{"formula": "cubic Ba2FeH6", "sg": "Fm-3m", "xc": "PBEsol", "C44 [GPa]": 17.25, "polycrystalline Poisson's ratio ν (Hill average)": 0.298, "v_L (polycrystal) [km/s]": 3.991, "S-wave velocity of the polycrystalline material [km/s]": 2.141, "elastic Debye temperature θ_D [K]": 302.3}
{"formula": "AsTe2", "sg": "P-3m1", "xc": "PBEsol", "electronic DOS in a window of about ±0.2 eV centered on the Fermi energy [states/eV per atom]": 0.623, "average Fermi velocity [10⁵ m/s]": 9.921, "Drude ħω_p (rms average over x, y and z) [eV]": 9.471, "intraband plasma energy for polarisation parallel to the basal plane [eV]": 9.017, "ω_p ∥ c [eV]": 10.32, "product of resistivity and electron mean free path, averaged over directions [10⁻¹⁶ Ω m²]": 7.168}
{"formula": "tetragonal TaZn", "sg": "P4/mmm", "xc": "PBEsol", "remark": "without LO-TO splitting", "maximum zone-center phonon frequency (no LO-TO splitting) [cm-1]": 235}
{"formula": "MoPt8", "sg": "I4/mmm", "xc": "PBEsol", "incompressibility [GPa]": 291}
{"formula": "orthorhombic SiGe2", "sg": "C2221", "xc": "GFN1-xTB (tight binding)", "cell volume per atom [Å3/atom]": 21.6}
{"formula": "cubic YPdP", "sg": "F-43m", "xc": "PBEsol", "remark": "doubtful", "direction-averaged optical dielectric constant": 16.22, "average lattice thermal conductivity at 300 K [W/m·K]": 4.663, "lattice thermal conductivity (κ_xx + κ_yy + κ_zz)/3 at 300 K with one isotope per element [W/m·K]": 4.695, "isotropically averaged refractive index n(λ → ∞)": 4.027}
{"formula": "tetragonal ordered Fe2Sb0.75As0.25", "sg": "I4mm", "xc": "SevenNet-l3i5 (machine-learned potential)", "formation energy [eV/atom]": 0.01}
{"formula": "zinc-blende MgSe", "sg": "F-43m", "xc": "r2SCAN", "cell volume per atom [Å3/atom]": 26.2}